Q: What does PET-OMAD-S (machine-learned potential) give for B2 ScRh (space group Pm3̄m)?
A: The GH is 50.32 GPa, the VRH-averaged elastic modulus E is 134.7 GPa, the elastic stiffness coefficient c11 is 193.7 GPa, the elastic stiffness coefficient c12 is 112.1 GPa, the elastic stiffness coefficient c44 is 57.92 GPa and the Poisson's ratio (Hill) is 0.339.